When Y<sub>3</sub>Mg<sub>7</sub>Ir<sub>4</sub> (C2/m) is calculated with r²SCAN, the calculated band gap with spin-orbit coupling is 0.00 eV.
We ran r²SCAN on Hf6In2N (Fm-3m) and found that its unscreened plasma energy of free electrons is 2.14 eV, its lowest plasmon is 14.88 eV, its sunlight absorbed by an opaque piece is 45 %, its daylight through a 10 nm film is 27 % and its mean interband ε2 from 800 to 2500 nm is 41.
Measurements on FeF2 (TiO2 type, P42/mnm) find a formation enthalpy of -706 kJ/mol, or -2.44 eV/atom. We ran r2SCAN+U on ferrous fluoride (C2/m) and found that its formation energy is -2.50 eV/atom.
We ran r2SCAN+rVV10 shifted to the HSE06 gap on HgGa<sub>2</sub>TeS<sub>3</sub> (P1) and found that its calculated onset above band gap is 0.16 eV, its onset of direct absorption at 10 per μm is 3.05 eV, its direct absorption at 589 nm is 0.00 per μm and its efficiency of an ideal solar cell 0.5 μm thick by direct absorption is 16.5 %.
When C<sub>30</sub>H<sub>18</sub>N<sub>4</sub>O<sub>6</sub> (P1) is calculated with r2SCAN+rVV10, the energy above hull is 361 meV/atom, the cohesive energy is 5.38 eV/atom and the density is 1.52 g/cm³.
We ran r2SCAN+rVV10 on CsNaThCl<sub>6</sub> (P-31c) and found that its distance to the next valence band is 0.00 eV.
When ordered Cs<sub>0.25</sub>Na<sub>0.75</sub>PbCl<sub>3</sub> (Im-3) is calculated with r2SCAN+rVV10, the calculated least direct gap with spin-orbit coupling is 2.20 eV.
We ran r²SCAN on Y<sub>6</sub>ZnSe<sub>3</sub>S<sub>2</sub> (C2/m) and found that its interband ε2 (0.5 eV) is 25, its interband ε2 (0.75 eV) is 21, its interband ε2 (1 eV) is 22, its interband ε2 (1.25 eV) is 18, its interband ε2 (1.5 eV) is 13 and its interband ε2 (2 eV) is 7.8.